Computed values

When the (11-20) surface of CdInAlO4 (space group R3m) (6.7 Å film) is calculated with HSE06 hybrid DFT, the electron affinity is 4.43 eV.
When the (001) surface plane of rock-salt MgSe (space group Fm3̄m, No. 225) (13.6 Å slab) is calculated with DFT (PBEsol), the electron affinity is 3.52 eV.
When the (11-20) surface of NbSiC2 (space group R3m) (6.4 Å film) is calculated with AM05, the electron affinity is 3.86 eV.
When the (001) surface plane of monoclinic Al1 O3 Sc1 (space group C2/m, No. 12) (12.8 Å slab) is calculated with DFT-LDA, the electron affinity is 2.68 eV.
When TiO2 (rutile, P42/mnm) is measured, the electron affinity is 3.9 eV (approximate). When the (100) surface plane of rutile TiO₂ (space group P4₂/mnm, No. 136) (6.9 Å slab) is calculated with r2SCAN meta-GGA, the electron affinity is 5.59 eV.
When the (100) surface plane of orthorhombic Hg2 S2 Te1 Zn1 (space group Imm2, No. 44) (6.4 Å slab) is calculated with HSE06 hybrid DFT, the electron affinity is 3.99 eV.
As measured, CuSbS2 (Pnma) has an electron affinity of 3.43 eV (XPS). When the (010) surface plane of chalcostibite CuSbS₂ (space group Pnma, No. 62) (5.7 Å slab) is calculated with DFT (PBE), the electron affinity is 4.13 eV.
We ran DFT (PBEsol) on a freestanding sheet of monoclinic Pt1 Se8 Sn2 Zr1 (space group P2/m, No. 10) (2L) and found that its electron affinity is 5.44 eV.
When the (112̄0) surface plane of trigonal As2 In3 P1 (space group P3m1, No. 156) (6.4 Å slab) is calculated with DFT (PBE), the electron affinity is 4.42 eV.
We ran PBE0@PBE on a (100)-cut slab of ordered Ga₀.₄Al₀.₆As (slab thickness ca. 8 Å, Miller indices {110} in the underlying cubic lattice, P substitution at the outermost As positions) and found that its electron affinity is 3.59 eV.
As measured, O2 Zr1 (phase not stated) has an electron affinity of 2.5 eV. We ran HSEsol on the (100) surface plane of tetragonal O2 Zr1 (space group P4₂/nmc, No. 137) (3.6 Å slab) and found that its electron affinity is 2.10 eV.
In experiments on Al2O3 (amorphous), the electron affinity is 3 eV. We ran HSE06@PBE on the (100) surface plane of theta-Al₂O₃ (space group C2/m, No. 12) (11.5 Å slab) and found that its electron affinity is 2.07 eV.